With a collision-limit estimate on ωB97M-V//PBE0-D3(BJ), we obtain for the gas-phase reaction Ag(iPr-amd) → Ag + iPr-amd (iPr-amd: N,N'-diisopropylacetamidinato) (remark: not checked against measurements) a log10 of the upper-bound first-order rate constant (s⁻¹) in the high-pressure limit at 300 °C of -1.9 and a log10 of the upper-bound first-order rate constant (s⁻¹) in the high-pressure limit at 400 °C of 1.0.
Calculations on the gas-phase reaction AlMe2(SiCl3) → AlMe2 + SiCl3 with a collision-limit estimate on ωB97M(2)//PBE0-D3(BJ) (remark: not checked against measurements) yield a log10 of the upper-bound first-order rate constant (s⁻¹) in the high-pressure limit at 200 °C of -16.0, a log10 of the upper-bound first-order rate constant (s⁻¹) in the high-pressure limit at 300 °C of -9.9 and a log10 of the upper-bound first-order rate constant (s⁻¹) in the high-pressure limit at 400 °C of -5.7.
With a collision-limit estimate on CCSD(T)//PBE0-D3(BJ), we obtain for the gas-phase reaction TaF5(NCMe) → TaF5 + MeCN (NCMe: acetonitrile) (remark: not checked against measurements) a log10 of the upper-bound first-order rate constant (s⁻¹) in the high-pressure limit at 200 °C of 6.8, a log10 of the upper-bound first-order rate constant (s⁻¹) in the high-pressure limit at 300 °C of 8.6 and a log10 of the upper-bound first-order rate constant (s⁻¹) in the high-pressure limit at 400 °C of 9.9.
Calculations on the gas-phase reaction Zr(allyl)Cl3 → ZrCl3 + allyl with a collision-limit estimate on PBE0-D3(BJ) (remark: not checked against measurements) yield a log10 of the upper-bound first-order rate constant (s⁻¹) in the high-pressure limit at 400 °C of -1.6.
With a collision-limit estimate on CCSD(T)//PBE0-D3(BJ), we obtain for the gas-phase reaction VF3 → VF2 + F (remark: not checked against measurements; the program warned about an electronic state) a log10 of the upper-bound first-order rate constant (s⁻¹) in the high-pressure limit at 200 °C of -39.3, a log10 of the upper-bound first-order rate constant (s⁻¹) in the high-pressure limit at 300 °C of -29.7 and a log10 of the upper-bound first-order rate constant (s⁻¹) in the high-pressure limit at 400 °C of -22.9.
Calculations on the gas-phase reaction Ru(CO)4(PF3) → Ru(CO)4 + PF3 with a collision-limit estimate on CCSD(T)//PBE0-D3(BJ) (remark: not checked against measurements) yield a log10 of the upper-bound first-order rate constant (s⁻¹) in the high-pressure limit at 200 °C of 3.4, a log10 of the upper-bound first-order rate constant (s⁻¹) in the high-pressure limit at 300 °C of 6.1 and a log10 of the upper-bound first-order rate constant (s⁻¹) in the high-pressure limit at 400 °C of 8.0.
Calculations on the gas-phase reaction B(SiH3)3 → B(SiH3)2 + SiH3 with a collision-limit estimate on CCSD(T)//PBE0-D3(BJ) (remark: not checked against measurements) yield a log10 of the upper-bound first-order rate constant (s⁻¹) in the high-pressure limit at 200 °C of -18.4, a log10 of the upper-bound first-order rate constant (s⁻¹) in the high-pressure limit at 300 °C of -12.0 and a log10 of the upper-bound first-order rate constant (s⁻¹) in the high-pressure limit at 400 °C of -7.4.
Calculations on the gas-phase reaction Ni(CO)3(NCMe) → Ni(CO)2(NCMe) + CO (NCMe: acetonitrile) with a collision-limit estimate on ωB97M(2)//PBE0-D3(BJ) (remark: not checked against measurements) yield a log10 of the upper-bound first-order rate constant (s⁻¹) in the high-pressure limit at 200 °C of 2.9.
Calculations on the gas-phase reaction Cu(OEt) → Cu + OEt with a collision-limit estimate on CCSD(T)//PBE0-D3(BJ) (remark: not checked against measurements; the program warned about an electronic state) yield a log10 of the upper-bound first-order rate constant (s⁻¹) in the high-pressure limit at 200 °C of -12.9, a log10 of the upper-bound first-order rate constant (s⁻¹) in the high-pressure limit at 300 °C of -7.8 and a log10 of the upper-bound first-order rate constant (s⁻¹) in the high-pressure limit at 400 °C of -4.2.